HISS predicts that O_i near the o-HfO$_2$(100)/a-SiO$_2$ interface (0.1 Å into the orthorhombic HfO2 from interface 1, bonded to 1 Hf + 1 O at charge +1, bonded to 1 Hf + 1 Si at charge -2) (remark: one site in one model; the same calculation in HSE06 missed its lab check) has a trap energy above the o-HfO$_2$ valence band maximum, +1/0 transition of 2.29 eV and a trap energy above the o-HfO$_2$ valence band maximum, 0/-2 transition of 2.80 eV.